Computed values

Formula & Symmetry & Case & Functional & Remark & Result \\
\hline
CdCoOS & - & (100)-cut slab, ~11 Å thick, indexed on the ordered crystal's axes, outermost Cd replaced by Ca & HSE06 & doubtful: the cells may differ in a second way, such as a distortion that only some of them made, so their differences needn't come from the stated change & magnetic moment 0.6 μB/atom \\
In3AlN3P (010) & No. 8 & 10.7 Å thick & LDA & - & ionization potential 4.8 eV \\
chalcopyrite InGaSb2 (110) & - & 11.2 Å thick & PET-MAD-S 1.6+D3(BJ) (machine-learned potential) & - & γ_surf 0.6 J m-2 \\
Fe5Co2Pt2Ni (110) & No. 99 & 7.6 Å thick & HSE06 & doubtful: it includes the strain energy of another functional's geometry & γ_surf 2.2 J m-2 \\